Calculations on an arsenic-for-zinc substitution in wurtzite zinc monoxide (total magnetic moment 0 μB for q = +3 and 1 μB for q = +2) with DD-r2SCAN (remark: one charge is never the lowest (negative U); from an extrapolated curve; such values missed their lab check) yield a relaxation energy (charge +2, from the geometry of charge +3) of 1.33 eV and a Huang Rhys factor (charge +2, from the geometry of charge +3) of 36.

With optB88-vdW//rev-vdW-DF2, we obtain for the decomposition of surface-bound CH2CH(CH2)O to surface-bound CH2CH(CH)O and hydrogen adatom on Rh(100) (remark: the same calculation in rev-vdW-DF2 missed its lab check) an activation barrier from the adsorbed reactant of 0.75 eV.

Calculations on PtSi in Pnma (MnP-type structure, axes b < a < c, in shear on (010) along [001], other stresses relaxed) with DFT (PBEsol) (remark: in r2SCAN the structure is unstable, or nearly so, even before it's strained) yield a true shear stress (at 17.5% shear strain) of 10.5 GPa, a true shear stress (at 18.4% shear strain) of 10.3 GPa, a true shear stress (at 19.2% shear strain) of 9.13 GPa and a true shear stress (at 21% shear strain) of 8.20 GPa.

Calculations on the recoil ejection of HfF5 from the surface of rearranged form of amorphous HfO2 with F, then modified (O replaced by 2 F: 5.0 per nm²) (collective kick of the HfF5 unit (shared ligands in) along the surface normal, outward, 2 Hf–F and 4 F–Hf bonds to the surface, Hf at −1.82 Å relative to the highest atom, 1.19 nm² cell, 0 K) with r2SCAN meta-GGA (remark: not checked against measurements; a learned potential made the glass) yield a frozen-atom removal energy (to take neutral HfF5 far away with every atom frozen) of 14.46 eV.

With r2SCAN meta-GGA, we obtain for an In atom (bonded to 6 O; 2.80 Å from the defect) at an O vacancy holding two H (charge 0; as two H on metals; the missing O was bonded to 3 In and 1 Zn; nearest metals In at 2.0 Å, Zn at 2.3 Å, In at 2.5 Å, In at 2.5 Å and Zn at 2.6 Å) in amorphous In-Ga-Zn oxide (In:Ga:Zn = 2:1:3) (remark: not checked against measurements; a learned potential made the glass; with the core hole its sign may differ) an initial-state In 1s binding-energy shift (relative to its element's mean in the defect-free film) of 0.13 eV and an initial-state In 1s binding-energy shift (relative to the same atom without the defect) of 0.01 eV.

With ωB97M-V/SMD//B3LYP-D4 with 12 explicit outer waters, we obtain for [Ge(C2H2O3)(OH)3]− in water (trigonal bipyramidal, singlet, ligand bound by 1 alcohol O and 1 carboxyl O; ligand, in any protonation state: glycolate) a total intrinsic atomic orbital charge on the outer waters of -0.36 e.

Calculations on an In atom (neighbours O at 2.09, 2.11, 2.21, 2.23, 2.30 and 2.42 Å; nearest metal In at 3.06 Å; 4.39 Å from the defect) at an O vacancy holding one H (charge 0; as H on metal; the missing O was bonded to 4 In; nearest metals In at 2.4 Å, In at 2.5 Å, In at 2.5 Å, In at 2.5 Å and In at 2.6 Å) in amorphous form of In2O3 with HSE06 on r2SCAN geometries (remark: a learned potential made the glass; it may ionize in a larger cell; this form is never the stable one in HSE06) yield a net s spin on the atom (in its PAW sphere) of 0.003 electrons, a net p spin on the atom (in its PAW sphere) of 0.002 electrons and a net d spin on the atom (in its PAW sphere) of 0.001 electrons.

Calculations on an α-In2Se3-type Ga2Te3 monolayer (1×2 supercell search minimum, cell fixed to the polar form, space group P1) with r2SCAN+rVV10 (remark: not checked against measurements; the gap closes away from the polar form, so it's sensitive to the k-mesh; the polar form is unstable; only roughly relaxed, and may have returned to the polar or another known form) yield an energy relative to the polar form of -158.00 meV per 5-atom cell.